DFT results

Formula & Case & Method & Remark & Result \\
\hline
amorphous SiO2 with 4.1 OH per nm² & reaction O-H* + Zr(NMe2)4 → O-Zr(NMe2)3* + HNMe2 (Zr(NMe2)4 = tetrakis(dimethylamido)zirconium) at a full inhibitor layer of (dimethylamino)trimethylsilane (bound by SiMe3(NMe2) + H* → SiC3H9* + C2H7N; 2.8 per nm²), 1.45 nm² cell, gas at 10 Pa & transition-state theory on optB88-vdW//r2SCAN+rVV10 & not checked against measurements; one patch of a glass that a learned potential made; the slab has a lower form; with estimated vibrations & kB T² d ln k/dT for the reaction from the adsorbed state at 250 °C 1.51 eV; log10(k/s⁻¹) from the adsorbed state at 250 °C -5.8; log kb (base 10, backward reaction, s⁻¹) at 250 °C 5.9; log10 of the reactive sticking probability at 250 °C -16.2 \\
InGaZnO4 (amorphous, low density, 5.53 g/cm³) & In atom (bonded to 6 O; to 5 O without the defect; 3.99 Å from the defect) at an O vacancy (charge +2; the missing O was bonded to 2 In and 2 Zn; nearest metals In at 2.0 Å, Zn at 2.5 Å, In at 2.6 Å, Zn at 3.1 Å and Zn at 3.3 Å) & HSE06 on r2SCAN geometries & such values missed their lab check, which had only other elements; a learned potential made the glass; includes a lasting rearrangement of the glass & ¹¹⁵In NMR quadrupolar coupling parameter C_Q 209 MHz \\